Computed values

r²SCAN predicts that Mn₄ZnInN₂ [P6̄m2] has an average partial charge on manganese by Bader partitioning of 0.97 e, an average partial charge on zinc by Bader partitioning of -0.32 e, an average partial charge on indium by Bader partitioning of -0.31 e and an average partial charge on nitrogen by Bader partitioning of -1.62 e.